{"formula": "monoclinic Ga2Se3", "xc": "r²SCAN+rVV10", "cohesive energy [eV per atom]": 3.53, "experiment": "Ga2Se3 (phase not stated): cohesive energy 3.37 eV per atom (heats of formation)"}
{"formula": "CuCrO2", "sg": "R-3m", "xc": "r²SCAN", "cohesive energy [eV per atom]": 5.03}
{"formula": "CaZnOS", "sg": "P63mc", "xc": "r²SCAN+rVV10", "cohesive energy [eV per atom]": 4.57}
{"formula": "alpha-GeSe", "sg": "Pnma", "xc": "r²SCAN+rVV10", "cohesive energy [eV per atom]": 3.59, "experiment": "cohesive energy 642 kJ/mol (heats of formation)"}